Simulation summary

hexagonal gallium(III) nitride, Os at the Ga position (Os$_\text{Ga}$), charge 0, spin 1/2, about Cs symmetry, nucleus: Ga with 4 N at 1.93 to 1.95 Å, 3.13 Å from the atom with the most spin, mean of 2 alike by hybrid DFT (HSE06) (remark: the isotropic part lacks core polarization) → gallium-69 hyperfine parameter along the principal axis of weakest coupling -30.5 MHz, ⁶⁹Ga A-tensor eigenvalue of intermediate magnitude -37.9 MHz, ⁶⁹Ga A-tensor eigenvalue of largest magnitude -41.2 MHz